Al2NbNi (100) (I-4m2, tetragonal) (7.5 Å film) was studied in DFT (PBEsol), where its mean density of states in a window of roughly ±0.2 eV centred on EF equals 0.893 states/eV per atom.

Within MACE-MPA-0 (machine-learned potential), Fe2NiRu (P4/mmm, tetragonal) is found to have a volume per atom of 12.3 Å³/atom.

Within PBE+D3(BJ), TiSnSe4 (P21/m) is found to have a volume per atom of 23.4 Å³/atom.

Within DFT (PBEsol), the neutral Se_Pt defect in PtSeTe (P3m1, trigonal) (27-atom cell) is found to have an avg. 1NN radial relaxation around the defect (+ outward, − inward) of 0.167 Å and a greatest distance moved by any host atom of 0.209 Å.